| formula | case | functional | density of states within about 0.2 eV of the Fermi energy [states/eV per atom] | mean Fermi velocity ⟨vF⟩ [10⁵ m/s] | strain energy [meV/atom] | applied uniaxial stress (σ > 0 for tension) [GPa] |
|---|---|---|---|---|---|---|
| AlB2-type B₂Mo | ε_[1-100] = +1%, uniaxial | HSE | 0.396 | 7.816 | 1.005 | 3.922 |